Computed values

Crystal; Symmetry; System; Functional; Remark; Result
Ta₂O₅ (tantalum oxide); Pbam; W at the Ta position, 1 of 8 replaced; LDA; doubtful; "M_tot per cell 0.105 μ_B; maximum local spin moment 0.016 μ_B"
ZrTi2; P6/mmm; (10-10) surface, 12.1 Å film; PBEsol; -; surface energy 2.23 J m⁻²